Relaxed structures from a DFT study of Be on Si's site next to Sc on Si's site in SiC (P63mc)

They can include metastable forms and reference structures, such as a clean host or a free molecule. Learned potentials proposed many of the starting structures, and made any amorphous part.

A periodic cell (BeC200ScSi198, net moment 1 μB), relaxed in HSE06:
400
Lattice="15.3638 0 0 -7.6819 13.3055 0 0 0 20.1123" pbc="T T T"
Si 12.29 0.001 -0.001
Si 10.754 2.662 -0.002
Si -3.074 5.323 -0.002
Si 3.074 5.321 -0.001
Si 6.146 5.322 0
Si 9.218 5.323 0
Si -4.609 7.985 -0.001
Si 4.611 7.983 -0.001
Si 7.683 7.985 0.002
Si 6.149 10.645 0.001
C 3.07 0.002 1.879
C 6.149 0 1.879
C 9.221 0 1.883
C 12.29 0.001 1.884
C 15.36 0.003 1.879
C -1.539 2.664 1.883
C 1.532 2.666 1.875
C 4.612 2.663 1.878
C 7.683 2.661 1.885
C 10.754 2.662 1.886
C -3.073 5.324 1.884
C -0.001 5.324 1.883
C 3.075 5.321 1.886
C 6.146 5.321 1.888
C 9.219 5.323 1.887
C -4.608 7.986 1.888
C -1.534 7.983 1.881
C 1.54 7.981 1.883
C 4.612 7.982 1.885
C 7.684 7.986 1.891
C -6.144 10.643 1.881
C -3.071 10.643 1.881
C 0.005 10.642 1.879
C 3.077 10.644 1.883
C 6.15 10.644 1.889
Si -0.002 1.777 2.507
Si 3.07 1.784 2.493
Si 6.146 1.774 2.508
Si 9.219 1.773 2.513
Si 12.29 1.775 2.514
Si -1.537 4.437 2.512
Si 1.535 4.438 2.51
Si 4.611 4.432 2.515
Si 7.684 4.435 2.515
Si 10.755 4.436 2.514
Si -3.07 7.098 2.511
Si 0.002 7.097 2.511
Si 3.076 7.095 2.512
Si 6.148 7.096 2.515
Si 9.22 7.097 2.516
Si -4.609 9.761 2.514
Si -1.531 9.757 2.504
Si 1.543 9.755 2.508
Si 4.613 9.756 2.512
Si 7.689 9.761 2.522
Si -6.153 12.415 2.5
Si -3.071 12.419 2.497
Si 0.005 12.416 2.505
Si 3.074 12.418 2.512
Si 6.144 12.42 2.512
C -0.003 1.781 4.397
C 3.067 1.793 4.375
C 6.145 1.77 4.404
C 9.217 1.772 4.407
C 12.289 1.775 4.406
C -1.537 4.438 4.404
C 1.534 4.441 4.402
C 4.612 4.427 4.414
C 7.684 4.433 4.408
C 10.755 4.436 4.406
C -3.068 7.099 4.402
C 0.003 7.099 4.404
C 3.079 7.092 4.405
C 6.15 7.093 4.407
C 9.222 7.097 4.407
C -4.605 9.764 4.413
C -1.525 9.757 4.394
C 1.548 9.751 4.398
C 4.616 9.753 4.402
C 7.697 9.763 4.425
C -6.159 12.416 4.386
C -3.074 12.423 4.383
C 0.007 12.411 4.395
C 3.074 12.416 4.405
C 6.142 12.42 4.402
Si 3.053 0.018 4.952
Si 12.29 0 5.029
Si 15.357 0.008 5.019
Si 4.605 2.648 5.024
Si -1.539 2.665 5.025
Si 1.53 2.668 5.019
Si 7.682 2.659 5.025
Si 10.754 2.662 5.028
Si -3.072 5.325 5.026
Si -0.002 5.326 5.025
Si 3.073 5.319 5.025
Si 6.148 5.319 5.028
Si 9.221 5.324 5.029
Si -4.603 7.984 5.024
Si -1.533 7.986 5.024
Si 1.544 7.979 5.023
Si 4.615 7.981 5.027
Si 7.686 7.983 5.03
Si -3.057 10.649 5.002
Si 0.016 10.637 5.015
Si 3.082 10.641 5.024
Si 6.148 10.646 5.027
Si -1.53 13.295 5.003
Si 1.538 13.301 5.025
Si -6.132 10.658 5.053
C 3.031 0.046 6.792
C 12.286 0 6.914
C 15.352 0.018 6.893
C 4.602 2.627 6.942
C 1.527 2.671 6.907
C 7.677 2.656 6.916
C 10.749 2.662 6.914
C 13.82 2.669 6.91
C -3.074 5.326 6.911
C -0.004 5.329 6.912
C 3.076 5.312 6.914
C 6.144 5.311 6.918
C 9.218 5.324 6.917
C -4.598 7.986 6.903
C -1.534 7.992 6.914
C 1.548 7.974 6.909
C 4.617 7.978 6.914
C 7.683 7.984 6.908
C 0.032 10.628 6.898
C 3.086 10.637 6.908
C 6.149 10.642 6.903
C -3.037 10.655 6.888
C -1.524 13.284 6.888
C 1.534 13.3 6.913
C -6.11 10.676 6.998
Si -4.528 11.641 7.439
Si 4.569 0.809 7.466
Si 7.675 0.879 7.533
Si 10.75 0.886 7.543
Si 13.818 0.896 7.546
Si 3.062 3.537 7.53
Si 6.136 3.532 7.531
Si 9.215 3.548 7.543
Si -0.011 3.555 7.543
Si 12.286 3.553 7.542
Si -1.541 6.217 7.541
Si 1.538 6.202 7.537
Si 4.61 6.206 7.54
Si 7.681 6.209 7.546
Si 10.758 6.214 7.546
Si -3.074 8.885 7.532
Si 0.016 8.859 7.539
Si 3.082 8.866 7.542
Si 6.153 8.874 7.545
Si -1.484 11.51 7.533
Si 1.557 11.522 7.54
Si 4.616 11.53 7.548
Si 1.515 0.898 7.551
Si 9.228 8.846 7.56
Si 7.65 11.569 7.555
C 4.476 0.103 9.226
C -3.979 12.12 9.249
C 1.481 0.908 9.417
C 7.641 0.873 9.427
C 10.731 0.889 9.433
C 13.783 0.922 9.435
C 3.044 3.531 9.429
C 6.12 3.503 9.433
C 9.199 3.542 9.435
C -0.022 3.569 9.435
C 12.274 3.557 9.433
C -1.55 6.228 9.433
C 1.537 6.194 9.431
C 4.604 6.201 9.436
C 7.665 6.187 9.437
C 10.764 6.199 9.437
C 0.028 8.833 9.432
C 9.224 8.757 9.397
C -3.095 8.926 9.428
C 3.08 8.861 9.435
C 6.149 8.873 9.434
C -1.363 11.444 9.431
C 1.578 11.521 9.432
C 4.6 11.529 9.437
C 7.558 11.626 9.391
Sc -5.908 10.852 9.887
Si 12.276 0.001 10.055
Si 15.327 0.037 10.05
Si 1.489 2.636 10.06
Si 7.679 2.638 10.065
Si 10.744 2.661 10.056
Si 13.805 2.676 10.057
Si -0.015 5.331 10.058
Si 3.064 5.338 10.065
Si 6.138 5.332 10.067
Si 9.216 5.322 10.057
Si 12.286 5.323 10.059
Si -1.539 8.001 10.057
Si 1.555 7.963 10.059
Si 4.62 7.988 10.057
Si 7.693 7.99 10.055
Si 10.743 7.979 10.058
Si 0.1 10.587 10.069
Si 3.095 10.639 10.06
Si -2.92 10.698 10.075
Si 6.153 10.66 10.054
Si -1.509 13.185 10.062
Si 1.528 13.292 10.054
Be 2.859 0.189 10.234
Si 4.567 2.864 10.152
C 12.283 0.001 11.942
C 15.35 0.011 11.947
C 1.52 2.667 11.946
C 7.676 2.656 11.942
C 10.747 2.662 11.941
C 13.816 2.67 11.944
C -3.076 5.326 11.944
C -0.006 5.329 11.943
C 3.071 5.318 11.945
C 6.141 5.316 11.946
C 9.216 5.323 11.942
C -4.606 7.988 11.945
C -1.538 7.991 11.941
C 1.543 7.976 11.945
C 4.613 7.98 11.943
C 7.685 7.986 11.942
C 3.08 10.638 11.947
C 6.15 10.647 11.943
C -3.063 10.659 11.942
C -1.545 13.292 11.936
C 1.53 13.3 11.94
C 3.048 0.011 11.976
C 4.595 2.641 11.956
C 0.022 10.63 11.952
C -6.133 10.663 12.034
Si 3.033 1.747 12.583
Si -0.015 1.774 12.576
Si 6.153 1.755 12.568
Si 9.218 1.769 12.571
Si 12.286 1.774 12.57
Si -1.543 4.439 12.574
Si 1.524 4.434 12.574
Si 7.685 4.434 12.573
Si 10.752 4.437 12.571
Si 4.605 4.452 12.591
Si -3.077 7.101 12.572
Si -0.001 7.1 12.572
Si 3.078 7.098 12.577
Si 6.154 7.105 12.573
Si 9.22 7.104 12.57
Si 1.552 9.749 12.584
Si -4.619 9.77 12.578
Si -1.53 9.761 12.577
Si 4.622 9.76 12.573
Si 7.705 9.775 12.563
Si -6.149 12.429 12.59
Si -3.112 12.438 12.567
Si 0.001 12.407 12.573
Si 3.073 12.414 12.57
Si 6.145 12.42 12.569
C -0.007 1.779 14.469
C 3.066 1.786 14.474
C 6.141 1.77 14.456
C 9.215 1.772 14.461
C 12.287 1.775 14.463
C -1.539 4.438 14.465
C 1.532 4.439 14.464
C 4.608 4.432 14.468
C 7.681 4.433 14.462
C 10.753 4.436 14.463
C -3.071 7.097 14.464
C 0 7.099 14.463
C 3.075 7.094 14.466
C 6.147 7.093 14.464
C 9.22 7.098 14.464
C -4.596 9.755 14.475
C -1.534 9.76 14.465
C 1.542 9.754 14.471
C 4.611 9.755 14.465
C 7.675 9.753 14.469
C -6.158 12.431 14.491
C -3.077 12.42 14.467
C -0.002 12.416 14.462
C 3.07 12.417 14.463
C 6.141 12.419 14.466
Si 3.064 0.003 15.087
Si 12.29 -0.001 15.083
Si 15.358 0.003 15.092
Si 1.529 2.665 15.089
Si 4.604 2.657 15.088
Si 7.68 2.659 15.082
Si 10.753 2.661 15.083
Si 13.823 2.663 15.085
Si -3.075 5.325 15.084
Si -0.004 5.325 15.085
Si 3.068 5.323 15.088
Si 6.149 5.324 15.086
Si 9.219 5.326 15.084
Si -4.606 7.987 15.087
Si -1.537 7.985 15.085
Si 1.538 7.982 15.088
Si 4.612 7.984 15.086
Si 7.683 7.988 15.085
Si -6.148 10.647 15.075
Si -3.072 10.647 15.088
Si 0.003 10.642 15.086
Si 3.077 10.643 15.087
Si 6.148 10.643 15.085
Si -1.543 13.299 15.084
Si 1.535 13.303 15.083
C 3.073 0.003 16.975
C 6.146 0.001 16.97
C 9.217 0 16.969
C 12.288 0.001 16.971
C 15.357 0.004 16.978
C 1.532 2.664 16.974
C 4.61 2.661 16.971
C 7.68 2.661 16.967
C 10.752 2.662 16.969
C 13.823 2.663 16.971
C -0.002 5.324 16.97
C 3.073 5.322 16.971
C 6.146 5.322 16.971
C 9.217 5.323 16.971
C 12.289 5.323 16.971
C -4.609 7.982 16.973
C -1.537 7.984 16.97
C 1.538 7.982 16.972
C 4.611 7.983 16.972
C 7.682 7.982 16.973
C -6.146 10.644 16.97
C -3.071 10.646 16.974
C 0.002 10.644 16.971
C 3.075 10.645 16.972
C 6.145 10.645 16.973
Si 1.533 0.887 17.598
Si 4.608 0.886 17.599
Si 7.682 0.887 17.596
Si 10.754 0.888 17.597
Si 13.824 0.889 17.601
Si -0.004 3.55 17.598
Si 3.071 3.547 17.598
Si 6.146 3.548 17.598
Si 9.217 3.549 17.597
Si 12.288 3.55 17.598
Si -1.538 6.21 17.598
Si 1.536 6.208 17.599
Si 4.61 6.21 17.599
Si 7.682 6.211 17.601
Si 10.753 6.211 17.6
Si -3.074 8.872 17.598
Si 0.001 8.87 17.598
Si 3.075 8.87 17.599
Si 6.148 8.872 17.6
Si 9.218 8.872 17.598
Si -4.611 11.532 17.596
Si -1.536 11.532 17.599
Si 1.538 11.531 17.598
Si 4.611 11.533 17.6
Si 7.683 11.532 17.598
C 1.534 0.889 19.489
C 4.61 0.888 19.49
C 7.683 0.888 19.488
C 10.754 0.888 19.489
C 13.824 0.89 19.491
C 3.073 3.548 19.489
C 6.147 3.549 19.489
C 9.217 3.549 19.49
C 12.288 3.55 19.49
C -0.004 3.55 19.489
C -1.537 6.21 19.489
C 1.537 6.208 19.491
C 4.61 6.209 19.491
C 7.682 6.21 19.494
C 10.754 6.21 19.492
C -3.072 8.87 19.49
C 0.002 8.869 19.489
C 3.075 8.87 19.491
C 6.147 8.871 19.493
C 9.219 8.87 19.491
C -4.609 11.532 19.489
C -1.534 11.532 19.49
C 1.539 11.532 19.489
C 4.611 11.532 19.493
C 7.683 11.532 19.491
Si 3.071 0.001 20.106
Si 6.148 0.001 20.106
Si 9.22 0.001 20.109
Si 15.361 0.002 20.107
Si 1.533 2.663 20.105
Si 4.611 2.662 20.106
Si 7.683 2.661 20.11
Si 13.824 2.663 20.11
Si -0.001 5.323 20.11
Si -1.536 7.983 20.108
Si 1.538 7.982 20.11
Si -6.145 10.644 20.108
Si -3.073 10.644 20.107
Si 0.003 10.644 20.107
Si 3.076 10.645 20.11

A periodic cell (BeC200ScSi198, charge -1), relaxed in HSE06:
400
Lattice="15.3638 0 0 -7.6819 13.3055 0 0 0 20.1123" pbc="T T T"
Si 3.072 -0.001 -0.001
Si 6.147 0 -0.002
Si 9.222 0.001 -0.001
Si 12.293 0 -0.001
Si -1.535 2.66 0
Si 1.537 2.659 0.004
Si 4.607 2.658 0.003
Si 7.683 2.66 0
Si 10.756 2.661 -0.002
Si -0.001 5.321 0
Si 3.07 5.321 -0.001
Si -7.68 13.304 0.001
C 9.222 -0.001 1.884
C -1.535 2.658 1.886
C 1.538 2.655 1.894
C 4.605 2.654 1.892
C 7.682 2.658 1.885
C 10.756 2.659 1.885
C -0.001 5.319 1.886
C 3.069 5.319 1.886
C 6.141 5.316 1.883
C 9.216 5.317 1.881
C 12.291 5.318 1.883
C -1.536 7.977 1.877
C 1.535 7.981 1.884
C 4.605 7.98 1.883
C 7.677 7.977 1.878
C 10.753 7.977 1.878
C -3.069 10.642 1.881
C 0.007 10.644 1.876
C 3.075 10.642 1.883
C 6.145 10.641 1.881
C 9.217 10.641 1.883
C -7.679 13.3 1.889
C -4.61 13.3 1.885
C -1.534 13.304 1.883
C 4.611 13.303 1.885
Si 0 1.769 2.519
Si 3.072 1.76 2.53
Si 6.146 1.771 2.516
Si 9.219 1.772 2.515
Si 12.292 1.771 2.515
Si -1.537 4.431 2.515
Si 1.534 4.431 2.519
Si 4.604 4.43 2.515
Si 7.679 4.431 2.513
Si 10.753 4.432 2.513
Si -3.073 7.093 2.508
Si -0.002 7.093 2.514
Si 3.069 7.093 2.514
Si 6.139 7.09 2.509
Si 9.213 7.09 2.505
Si -4.608 9.751 2.501
Si -1.527 9.752 2.497
Si 1.539 9.755 2.512
Si 4.61 9.754 2.513
Si 7.679 9.75 2.506
Si -6.141 12.413 2.52
Si -3.072 12.42 2.511
Si 0.004 12.416 2.51
Si 3.075 12.416 2.514
Si 6.146 12.413 2.514
C 3.07 1.747 4.434
C -0.001 1.766 4.409
C 6.146 1.771 4.404
C 9.219 1.773 4.406
C 12.292 1.77 4.407
C -1.539 4.43 4.407
C 1.531 4.428 4.409
C 4.6 4.426 4.404
C 7.676 4.43 4.404
C 10.752 4.433 4.404
C -3.075 7.092 4.399
C -0.004 7.093 4.407
C 3.066 7.091 4.406
C 6.133 7.086 4.398
C 9.208 7.088 4.392
C -4.603 9.749 4.386
C -1.516 9.748 4.375
C 7.677 9.743 4.393
C 1.543 9.755 4.402
C 4.611 9.752 4.404
C -6.14 12.405 4.417
C -3.068 12.418 4.399
C 0.008 12.416 4.397
C 3.077 12.416 4.404
C 6.147 12.41 4.403
Si 1.535 2.652 5.037
Si 4.607 2.652 5.033
Si 7.68 2.657 5.031
Si 10.755 2.658 5.029
Si 13.829 2.655 5.032
Si -0.005 5.319 5.033
Si 3.066 5.316 5.031
Si 6.135 5.313 5.026
Si 9.212 5.317 5.024
Si 12.289 5.319 5.025
Si -1.541 7.986 5.021
Si 1.532 7.983 5.029
Si 4.602 7.977 5.026
Si 7.669 7.969 5.016
Si 10.744 7.974 5.005
Si -3.047 10.637 4.974
Si 0.008 10.644 5.023
Si 3.077 10.642 5.028
Si 6.149 10.637 5.026
Si 9.216 10.622 5.009
Si -1.527 13.301 5.026
Si 1.541 13.303 5.028
Si 4.613 13.301 5.028
Si 7.683 13.295 5.03
Si -4.603 13.27 5.075
C -3.008 10.622 6.818
C 9.229 0.001 6.911
C -1.534 2.656 6.917
C 1.537 2.653 6.913
C 4.602 2.655 6.907
C 7.681 2.66 6.915
C 10.758 2.662 6.914
C -0.013 5.327 6.92
C 3.061 5.319 6.916
C 6.129 5.31 6.909
C 9.209 5.318 6.91
C 12.287 5.323 6.91
C -1.552 7.993 6.916
C 1.524 7.987 6.915
C 4.596 7.977 6.911
C 7.654 7.958 6.897
C 10.731 7.97 6.881
C 0.014 10.649 6.903
C 3.083 10.644 6.913
C 6.157 10.635 6.914
C 9.213 10.597 6.884
C -1.517 13.3 6.896
C 4.616 13.302 6.912
C 7.684 13.289 6.905
C -4.595 13.231 7.021
Si 10.764 0.886 7.544
Si 13.835 0.878 7.549
Si 3.069 3.539 7.549
Si 9.217 3.546 7.544
Si 12.294 3.549 7.544
Si -1.553 6.228 7.541
Si 1.526 6.214 7.545
Si 4.597 6.203 7.544
Si 7.662 6.191 7.54
Si 10.746 6.206 7.532
Si 9.184 8.828 7.528
Si -3.113 8.893 7.482
Si -0.012 8.888 7.539
Si 3.064 8.872 7.542
Si 6.132 8.86 7.54
Si -4.55 11.348 7.498
Si 1.548 11.534 7.546
Si 4.623 11.529 7.543
Si 7.708 11.517 7.534
Si 1.518 0.882 7.572
Si 4.657 0.888 7.562
Si 7.693 0.885 7.55
Si -0.001 3.55 7.552
Si 6.138 3.539 7.551
Si -1.517 11.535 7.566
C -3.39 9.15 9.331
C -4.337 10.735 9.321
C 1.442 0.945 9.404
C 7.739 0.911 9.438
C 10.778 0.898 9.434
C 13.823 0.882 9.439
C 4.768 0.962 9.395
C -0.02 3.599 9.44
C 3.069 3.553 9.436
C 6.148 3.564 9.439
C 9.228 3.559 9.434
C 12.298 3.567 9.435
C 1.518 6.231 9.435
C 4.593 6.212 9.435
C 7.652 6.179 9.431
C 10.745 6.219 9.425
C -1.597 6.318 9.434
C 9.103 8.755 9.418
C -0.03 8.917 9.43
C 3.051 8.878 9.433
C 6.114 8.863 9.432
C 1.577 11.545 9.436
C 4.647 11.532 9.434
C 7.773 11.513 9.428
C -1.472 11.583 9.425
Sc -4.517 13.002 9.904
Si 10.673 7.987 10.045
Si 0.017 0.009 10.056
Si 6.204 0.015 10.053
Si 9.247 0.013 10.057
Si 12.302 0.004 10.058
Si -1.531 2.668 10.055
Si 1.527 2.662 10.053
Si 4.617 2.657 10.056
Si 7.689 2.673 10.055
Si 10.763 2.672 10.054
Si -3.087 5.347 10.055
Si 3.055 5.324 10.055
Si 6.126 5.313 10.059
Si 9.206 5.326 10.053
Si -0.033 5.377 10.056
Si 7.608 7.93 10.062
Si 1.508 8.004 10.056
Si 4.581 7.984 10.056
Si -1.596 8.13 10.068
Si 9.258 10.473 10.062
Si 6.184 10.638 10.054
Si 0.006 10.7 10.055
Si 3.095 10.652 10.056
Be -2.836 10.762 10.232
C 9.233 0.01 11.946
C 12.299 0.003 11.945
C -1.534 2.667 11.942
C 1.533 2.668 11.943
C 4.607 2.665 11.946
C 7.685 2.672 11.944
C 10.759 2.67 11.941
C -3.078 5.337 11.94
C -0.015 5.345 11.939
C 3.062 5.329 11.941
C 6.134 5.324 11.946
C 9.214 5.33 11.94
C -1.564 8.031 11.937
C 1.524 7.998 11.94
C 4.598 7.986 11.943
C 7.662 7.975 11.947
C 10.743 7.996 11.931
C -6.129 10.628 11.939
C 6.159 10.644 11.94
C 0.014 10.663 11.949
C 3.085 10.651 11.943
C -7.675 13.302 11.946
C 6.163 0.014 11.952
C -3.043 10.672 12.003
C -4.596 13.295 12.047
Si 0.006 1.773 12.567
Si 3.072 1.755 12.564
Si 6.145 1.778 12.57
Si 9.221 1.782 12.569
Si 12.295 1.779 12.569
Si -1.542 4.444 12.566
Si 1.526 4.439 12.564
Si 4.599 4.431 12.57
Si 7.676 4.441 12.57
Si 10.752 4.444 12.567
Si -3.087 7.115 12.563
Si -0.019 7.12 12.559
Si 3.059 7.101 12.568
Si 6.131 7.093 12.578
Si 9.212 7.104 12.568
Si -4.564 9.783 12.564
Si -1.543 9.806 12.589
Si 1.538 9.774 12.569
Si 4.616 9.761 12.568
Si 7.692 9.754 12.571
Si -6.124 12.42 12.575
Si -3.061 12.419 12.599
Si 0.007 12.434 12.575
Si 3.081 12.425 12.572
Si 6.157 12.422 12.57
C 0.001 1.775 14.464
C 3.07 1.789 14.472
C 6.146 1.783 14.468
C 9.22 1.781 14.464
C 12.292 1.778 14.463
C -1.54 4.44 14.46
C 1.529 4.442 14.46
C 4.604 4.44 14.465
C 7.68 4.441 14.463
C 10.753 4.441 14.46
C -3.075 7.105 14.458
C -0.008 7.106 14.455
C 3.067 7.101 14.461
C 6.139 7.097 14.468
C 9.217 7.101 14.461
C -4.605 9.76 14.47
C -1.52 9.762 14.485
C 1.543 9.764 14.464
C 4.613 9.76 14.462
C 7.684 9.756 14.463
C -6.153 12.409 14.476
C -3.055 12.43 14.5
C 0.008 12.426 14.472
C 3.077 12.423 14.465
C 6.146 12.419 14.464
Si 3.076 0.005 15.075
Si 6.151 0.008 15.094
Si 9.222 0.006 15.084
Si 12.295 0.003 15.082
Si -1.534 2.663 15.081
Si 1.537 2.665 15.082
Si 4.605 2.664 15.085
Si 7.68 2.666 15.083
Si 10.756 2.666 15.081
Si -3.074 5.33 15.078
Si -0.004 5.329 15.077
Si 3.067 5.325 15.08
Si 6.14 5.323 15.084
Si 9.216 5.327 15.081
Si -4.61 7.993 15.082
Si -1.537 7.994 15.085
Si 1.532 7.99 15.078
Si 4.605 7.986 15.082
Si 7.68 7.984 15.082
Si -6.141 10.643 15.086
Si 3.077 10.648 15.082
Si 6.15 10.646 15.082
Si -3.064 10.653 15.086
Si 0.007 10.652 15.09
Si -7.679 13.303 15.085
C 0 0.002 16.974
C 3.071 0.003 16.973
C 6.152 0.006 16.982
C 9.223 0.005 16.972
C 12.294 0.003 16.971
C -1.536 2.664 16.97
C 1.534 2.664 16.973
C 4.609 2.664 16.975
C 7.683 2.664 16.972
C 10.756 2.664 16.969
C -3.073 5.325 16.967
C -0.002 5.325 16.967
C 3.07 5.323 16.97
C 6.144 5.322 16.971
C 9.218 5.324 16.969
C -4.61 7.983 16.971
C -1.538 7.984 16.973
C 1.534 7.985 16.967
C 4.606 7.984 16.97
C 7.681 7.983 16.97
C -6.145 10.643 16.975
C -3.071 10.645 16.978
C 0.005 10.649 16.977
C 3.076 10.647 16.97
C 6.147 10.645 16.97
Si 1.538 0.889 17.599
Si 4.608 0.888 17.599
Si 7.685 0.89 17.602
Si 10.758 0.89 17.598
Si 13.83 0.889 17.599
Si 3.072 3.548 17.599
Si 6.144 3.547 17.6
Si 9.219 3.55 17.597
Si 0.001 3.55 17.598
Si 12.292 3.55 17.596
Si -1.537 6.211 17.596
Si 1.534 6.211 17.596
Si 4.607 6.209 17.597
Si 7.68 6.209 17.596
Si 10.754 6.21 17.595
Si -3.074 8.873 17.598
Si -0.001 8.873 17.596
Si 3.071 8.872 17.596
Si 6.144 8.871 17.596
Si 9.218 8.871 17.598
Si -4.608 11.534 17.597
Si -1.535 11.535 17.599
Si 1.54 11.536 17.599
Si 4.612 11.533 17.596
Si 7.684 11.533 17.598
C 1.536 0.887 19.493
C 4.609 0.886 19.493
C 7.685 0.888 19.494
C 10.758 0.888 19.49
C 13.829 0.887 19.492
C 0.001 3.548 19.493
C 3.072 3.547 19.493
C 6.144 3.545 19.494
C 9.219 3.547 19.489
C 12.292 3.547 19.489
C -1.537 6.206 19.488
C 1.535 6.209 19.489
C 4.607 6.208 19.49
C 7.68 6.206 19.488
C 10.754 6.206 19.488
C -3.073 8.868 19.49
C 0 8.87 19.488
C 3.071 8.87 19.489
C 6.143 8.869 19.488
C 9.217 8.868 19.49
C -4.609 11.531 19.491
C -1.534 11.532 19.491
C 1.541 11.533 19.49
C 4.61 11.532 19.489
C 7.682 11.531 19.491
Si -3.073 5.32 20.109
Si 6.143 5.319 20.11
Si 9.218 5.319 20.108
Si -1.537 7.98 20.106
Si 1.535 7.982 20.11
Si 4.607 7.982 20.109
Si 7.68 7.98 20.107
Si 10.754 7.98 20.107
Si -6.146 10.644 20.109
Si -3.072 10.644 20.108
Si 0.004 10.645 20.106
Si 3.074 10.644 20.11
Si 6.145 10.643 20.108
